Formula, Symmetry, Case, Functional, Remark, Result
W, Im-3m, "free-standing 0.9 nm thick (110) film, 4 atomic layers, 300 K, current along [1-1-1]", PBEsol on rescaled r²SCAN geometries, not checked against measurements, width-normalised ballistic conductance for a chemical potential shift of -0.2 eV 15.9 G₀/nm; width-normalised ballistic conductance for a chemical potential shift of -0.1 eV 15.9 G₀/nm; width-normalised ballistic conductance for a chemical potential shift of +0.1 eV 16.6 G₀/nm; width-normalised ballistic conductance for a chemical potential shift of +0.2 eV 17.8 G₀/nm
Ir, Fm-3m, "free-standing (111) slab, 0.89 nm thick,, 4 monolayers, 300 K, transport along [1-21]", PBEsol on rescaled r²SCAN geometries, not checked against measurements, width-normalised ballistic conductance for a chemical potential shift of -0.2 eV 20.0 G₀/nm; width-normalised ballistic conductance for a chemical potential shift of -0.1 eV 19.3 G₀/nm; width-normalised ballistic conductance for a chemical potential shift of +0.1 eV 18.0 G₀/nm; width-normalised ballistic conductance for a chemical potential shift of +0.2 eV 18.6 G₀/nm
TiAl, P4/mmm, "free-standing (001) slab, 1.83 nm thick,, indices of the four-atom cell, 9 atomic layers, both faces Al-terminated, 300 K, current along [1-10]", RPBE on rescaled r²SCAN geometries, not checked against measurements, width-normalised ballistic conductance for a chemical potential shift of -0.2 eV 17.6 G₀/nm; width-normalised ballistic conductance for a chemical potential shift of -0.1 eV 17.0 G₀/nm; width-normalised ballistic conductance for a chemical potential shift of +0.1 eV 13.7 G₀/nm; width-normalised ballistic conductance for a chemical potential shift of +0.2 eV 11.7 G₀/nm
CuAl2, I4/mcm, "free-standing (110) slab, 0.99 nm thick,, [1-1-1] transport at 300 K, 9-atomic-layer slab with two Al-terminated surfaces, each cleaved 1.35 Å above the underlying Al layer", DFT-r2SCAN, not checked against measurements, "ballistic conductance per unit width 12.0 G₀/nm; conductance per unit cross-section in the ballistic limit 0.936 ×10¹⁵ S/m²; ratio of ballistic conductance per cross-sectional area to that of the bulk 0.980; conductivity ratio σ/σ_bulk assuming equal, constant relaxation times 0.776"
Ru, P6_3/mmc, "free-standing (10-10) slab, 0.47 nm thick,, 4 atomic layers, both surfaces Ru-terminated and cleaved 0.78 Å above the next layer, T = 300 K, transport along [0001]", PBEsol + non-self-consistent spin-orbit coupling on rescaled r²SCAN geometries, not checked against measurements, width-normalised ballistic conductance for a chemical potential shift of -0.2 eV 9.96 G₀/nm; width-normalised ballistic conductance for a chemical potential shift of -0.1 eV 9.32 G₀/nm; width-normalised ballistic conductance for a chemical potential shift of +0.1 eV 11.6 G₀/nm; width-normalised ballistic conductance for a chemical potential shift of +0.2 eV 9.50 G₀/nm
Pt, Fm-3m, "free-standing (100) slab, 0.78 nm thick,, 4 monolayers, 300 K, transport along [011]", DFT-PBEsol, not checked against measurements, "ballistic conductance per unit width 16.1 G₀/nm; conductance per unit cross-section in the ballistic limit 1.60 ×10¹⁵ S/m²; ratio of ballistic conductance per cross-sectional area to that of the bulk 0.746; conductivity ratio σ/σ_bulk assuming equal, constant relaxation times 0.516"
CoSi2, Fm-3m, "free-standing (100) slab, 3.1 nm thick,, 23-atomic-layer slab, Si termination on both surfaces, 300 K, current ∥ [001]", RPBE on rescaled r²SCAN geometries, not checked against measurements, "ballistic conductance per unit width 31.0 G₀/nm; conductance per unit cross-section in the ballistic limit 0.766 ×10¹⁵ S/m²; ratio of ballistic conductance per cross-sectional area to that of the bulk 0.973; conductivity ratio σ/σ_bulk assuming equal, constant relaxation times 0.851"
Nb, Im-3m, "free-standing (100) slab, 1.16 nm thick,, 7 monolayers, 300 K, transport along [011]", PBEsol on rescaled r²SCAN geometries, not checked against measurements, "ballistic conductance per unit width 16.8 G₀/nm; conductance per unit cross-section in the ballistic limit 1.13 ×10¹⁵ S/m²; ratio of ballistic conductance per cross-sectional area to that of the bulk 0.591; conductivity ratio σ/σ_bulk assuming equal, constant relaxation times 0.462"
ZrN, Fm-3m, "free-standing (110) slab, 0.65 nm thick,, 4 monolayers, 300 K, transport along [1-10]", RPBE on rescaled r²SCAN geometries, not checked against measurements; functionals differ widely on its moments, width-normalised ballistic conductance for a chemical potential shift of -0.2 eV 4.98 G₀/nm; width-normalised ballistic conductance for a chemical potential shift of -0.1 eV 5.24 G₀/nm; width-normalised ballistic conductance for a chemical potential shift of +0.1 eV 7.61 G₀/nm; width-normalised ballistic conductance for a chemical potential shift of +0.2 eV 8.49 G₀/nm
MoP, P-6m2, "free-standing (0001) slab, 1.11 nm thick,, 7-atomic-layer slab, P termination on both surfaces, 300 K, current ∥ [11-20]", RPBE on rescaled r²SCAN geometries, not checked against measurements; very sensitive to the Fermi level, width-normalised ballistic conductance for a chemical potential shift of -0.2 eV 8.04 G₀/nm; width-normalised ballistic conductance for a chemical potential shift of -0.1 eV 4.86 G₀/nm; width-normalised ballistic conductance for a chemical potential shift of +0.1 eV 6.35 G₀/nm; width-normalised ballistic conductance for a chemical potential shift of +0.2 eV 8.90 G₀/nm
Al3Ti, I4/mmm, "free-standing (112) slab, 0.69 nm thick,, D022 structure, 3 atomic layers, 300 K, current along [11-1]", RPBE on rescaled r²SCAN geometries, not checked against measurements; functionals differ widely on its moments, width-normalised ballistic conductance for a chemical potential shift of -0.2 eV 3.99 G₀/nm; width-normalised ballistic conductance for a chemical potential shift of -0.1 eV 4.02 G₀/nm; width-normalised ballistic conductance for a chemical potential shift of +0.1 eV 4.25 G₀/nm; width-normalised ballistic conductance for a chemical potential shift of +0.2 eV 3.58 G₀/nm
Mo, Im-3m, "free-standing (111) slab, 1.18 nm thick,, 13 monolayers, 300 K, transport along [10-1]", PBEsol + non-self-consistent spin-orbit coupling on rescaled r²SCAN geometries, not checked against measurements, "ballistic conductance per unit width 7.72 G₀/nm; conductance per unit cross-section in the ballistic limit 0.509 ×10¹⁵ S/m²; ratio of ballistic conductance per cross-sectional area to that of the bulk 0.417; conductivity ratio σ/σ_bulk assuming equal, constant relaxation times 0.141"